crystal & case & method & nearest-neighbour H–Mo spacing (minimum) [angstrom] & Bader-analysis charge state of the hydrogen solute (negative = electrons gained) [e] & expansion normal to the boundary relative to the clean boundary [angstrom] \\
\hline
H at the Σ3 (112)[1-10] symmetric tilt grain boundary (coherent twin) in bcc Mo & interstitial solute, 1.37×10¹⁴ atoms/cm² & r2SCAN & 1.96 & -0.49 & 0.02 \\